Simulation summary

surface reaction between RuCl2(CO)3* and Zn(C2H5)* giving Zn(C2H5)Cl* and RuCl(CO)3* on ruthenium (0001) | harmonic transition-state theory on rev-vdW-DF2 (remark: this method missed its lab check on barriers; only an estimate, as no saddle converged; a reactant or product has no intact minimum) | log10 of the forward rate constant in s⁻¹ (200 °C, per site at unit coverages) 2.0 | log10 of the forward rate constant in s⁻¹ (300 °C, per site at unit coverages) 3.8 | log10 of the forward rate constant in s⁻¹ (400 °C, per site at unit coverages) 5.0
the reaction BF3* → BF2* + F* on Rh(111) | harmonic transition-state theory on r²SCAN+rVV10//rev-vdW-DF2 (remark: the same calculation in rev-vdW-DF2 missed its lab check on barriers; the slab's lower magnetic state isn't used) | log10 of the forward rate constant in s⁻¹ (200 °C) 2.1 | log10 of the forward rate constant in s⁻¹ (300 °C) 3.7 | log10 of the forward rate constant in s⁻¹ (400 °C) 4.9 | log10 of the backward rate constant in s⁻¹ (300 °C, per site at unit coverages) 10.9 | log10 of the reaction probability per collision from the gas (300 °C) -8.1
the reaction MoCp(CO)2(NO)* + O* → MoCp(CO)(NO)* + CO2* on Mo(111) | harmonic transition-state theory on rev-vdW-DF2 (remark: this method missed its lab check on barriers; a much lower path may exist; only an estimate, as no saddle converged) | log10 of the forward rate constant in s⁻¹ (200 °C, per site at unit coverages) -15.5 | log10 of the forward rate constant in s⁻¹ (300 °C, per site at unit coverages) -10.6 | log10 of the forward rate constant in s⁻¹ (400 °C, per site at unit coverages) -7.2 | log10 of the backward rate constant in s⁻¹ (300 °C, per site at unit coverages) -7.6
splitting of CCHNC* into co-products CHC* and CN* on the (111) face of nickel | harmonic transition-state theory on RPBE//rev-vdW-DF2 | log10 of the forward rate constant in s⁻¹ (200 °C) 0.9 | log10 of the forward rate constant in s⁻¹ (300 °C) 3.2 | log10 of the forward rate constant in s⁻¹ (400 °C) 4.8 | log10 of the backward rate constant in s⁻¹ (300 °C, per site at unit coverages) 3.8
SiH$_{3}$_ads → SiH$_{2}$_ads + H_ads step on the Ru/Si-terminated surface of CsCl-type RuSi(110) | harmonic transition-state theory on RPBE//rev-vdW-DF2 | log10 of the forward rate constant in s⁻¹ (200 °C) 7.2 | log10 of the forward rate constant in s⁻¹ (300 °C) 8.3 | log10 of the forward rate constant in s⁻¹ (400 °C) 9.2 | log10 of the backward rate constant in s⁻¹ (300 °C, per site at unit coverages) 10.4
the reaction HMe-amd* → Me-amd* + H* on Ir(111), HMe-amd: N,N'-dimethylacetamidine, Me-amd: N,N'-dimethylacetamidinate | harmonic transition-state theory on r²SCAN+rVV10//rev-vdW-DF2 (remark: the same calculation in rev-vdW-DF2 missed its lab check on barriers) | log10 of the forward rate constant in s⁻¹ (200 °C) 8.3 | log10 of the forward rate constant in s⁻¹ (300 °C) 9.3 | log10 of the forward rate constant in s⁻¹ (400 °C) 10.1 | log10 of the backward rate constant in s⁻¹ (300 °C, per site at unit coverages) 5.2 | log10 of the reaction probability per collision from the gas (300 °C) 0.0
the reaction Al(CH3)Br* → Al(CH3)* + Br* on Al-terminated Al3Ti(110) | harmonic transition-state theory on RPBE//rev-vdW-DF2 | log10 of the forward rate constant in s⁻¹ (200 °C) 11.1 | log10 of the forward rate constant in s⁻¹ (300 °C) 11.3 | log10 of the forward rate constant in s⁻¹ (400 °C) 11.5 | log10 of the backward rate constant in s⁻¹ (300 °C, per site at unit coverages) 11.8
reaction Ti(N(CH3)2)3(NH3)(Cp)* → Ti(N(CH3)2)2(NH3)(Cp)* + N(CH3)2* on N/Ti-terminated TiN(100) | harmonic transition-state theory on RPBE//rev-vdW-DF2 (remark: only an estimate, as no saddle converged) | log10 of the forward rate constant in s⁻¹ (200 °C) 1.4 | log10 of the forward rate constant in s⁻¹ (300 °C) 3.6 | log10 of the forward rate constant in s⁻¹ (400 °C) 5.1 | log10 of the backward rate constant in s⁻¹ (300 °C, per site at unit coverages) -7.2
the reaction CH3CH2CH2CH* → CH3CH2CH2C* + H* on Si-terminated C49-TiSi2(021) (axes a < c < b) | harmonic transition-state theory on optB88-vdW//rev-vdW-DF2 (remark: the same calculation in rev-vdW-DF2 missed its lab check on barriers) | log10 of the forward rate constant in s⁻¹ (200 °C) 6.6 | log10 of the forward rate constant in s⁻¹ (300 °C) 7.7 | log10 of the forward rate constant in s⁻¹ (400 °C) 8.5 | log10 of the backward rate constant in s⁻¹ (300 °C, per site at unit coverages) 4.3
the reaction Si2Cl6* → SiCl2SiCl3* + Cl* on Co/Si-terminated CoSi(100) | harmonic transition-state theory on RPBE//rev-vdW-DF2 (remark: the reactant is unbound in this method, so this means little) | log10 of the forward rate constant in s⁻¹ (200 °C) 11.9 | log10 of the forward rate constant in s⁻¹ (300 °C) 12.1 | log10 of the forward rate constant in s⁻¹ (400 °C) 12.2
the reaction TaH(Cp)* → Ta(Cp)* + H* on Si-terminated TaSi2(10-12) | harmonic transition-state theory on RPBE//rev-vdW-DF2 | log10 of the forward rate constant in s⁻¹ (200 °C) 8.2 | log10 of the forward rate constant in s⁻¹ (300 °C) 9.2 | log10 of the forward rate constant in s⁻¹ (400 °C) 9.9 | log10 of the backward rate constant in s⁻¹ (300 °C, per site at unit coverages) 9.1
MoSi$_{2}$(112) surface reaction MoO$_{2}$Cl$_{2}$* → MoOCl$_{2}$* + O* (tetragonal structure, Si-terminated slab, 7.3 at./nm² of preadsorbed O), slab cell with a surface area of 1.24 nm² | harmonic transition-state theory on optB88-vdW//rev-vdW-DF2 (remark: the same calculation in rev-vdW-DF2 missed its lab check on clean surfaces' barriers; the surface itself rearranges; an adsorbed state may be short-lived; it may split as it lands; the layer has a lower arrangement that the search missed; may include a further rebuilding of the surface; only an estimate, as no saddle converged; may be too fast, as any rise to the separated fragments isn't counted) | log10 of the forward rate constant in s⁻¹ (200 °C) 10.6 | log10 of the forward rate constant in s⁻¹ (300 °C) 11.0 | log10 of the forward rate constant in s⁻¹ (400 °C) 11.2
Al(CH$_{3}$CH(CH$_{2}$)CH$_{3}$)F(ad) → AlF(ad) + CH$_{3}$CH(CH$_{2}$)CH$_{3}$(ad) (γ-TiAl(110) slab, Al termination) | harmonic transition-state theory on RPBE//rev-vdW-DF2 | log10 of the forward rate constant in s⁻¹ (200 °C) 6.9 | log10 of the forward rate constant in s⁻¹ (300 °C) 7.9 | log10 of the forward rate constant in s⁻¹ (400 °C) 8.6 | log10 of the backward rate constant in s⁻¹ (300 °C, per site at unit coverages) 11.2
the reaction Ta(N(CH3)2)(NH2)* + H* → Ta(NH2)* + HN(CH3)2* on N-terminated ε-TaN(10-11) | harmonic transition-state theory on r²SCAN+rVV10//rev-vdW-DF2 (remark: the same calculation in rev-vdW-DF2 missed its lab check on barriers) | log10 of the forward rate constant in s⁻¹ (200 °C, per site at unit coverages) -12.7 | log10 of the forward rate constant in s⁻¹ (300 °C, per site at unit coverages) -8.2 | log10 of the forward rate constant in s⁻¹ (400 °C, per site at unit coverages) -5.0 | log10 of the backward rate constant in s⁻¹ (300 °C, per site at unit coverages) 2.0
the reaction C2H5* → C2H4* + H* on Al-terminated θ-CuAl2(001) precovered with 4.1 C2H5 per nm², 1.46 nm² cell | harmonic transition-state theory on optB88-vdW//rev-vdW-DF2 (remark: the same calculation in rev-vdW-DF2 missed its lab check on clean surfaces' barriers; the surface itself rearranges) | log10 of the forward rate constant in s⁻¹ (200 °C) -0.4 | log10 of the forward rate constant in s⁻¹ (300 °C) 2.0 | log10 of the forward rate constant in s⁻¹ (400 °C) 3.6 | log10 of the backward rate constant in s⁻¹ (300 °C, per site at unit coverages) 3.0
N$_{2}$H$_{4}$* + F* → NH$_{2}$NH* + HF* on the Mo/N-terminated β-Mo$_{2}$N(001) surface | harmonic transition-state theory on r²SCAN+rVV10//rev-vdW-DF2 (remark: the same calculation in rev-vdW-DF2 missed its lab check on barriers; a lower minimum lies just before the saddle) | log10 of the forward rate constant in s⁻¹ (200 °C, per site at unit coverages) 1.9 | log10 of the forward rate constant in s⁻¹ (300 °C, per site at unit coverages) 3.8 | log10 of the forward rate constant in s⁻¹ (400 °C, per site at unit coverages) 5.2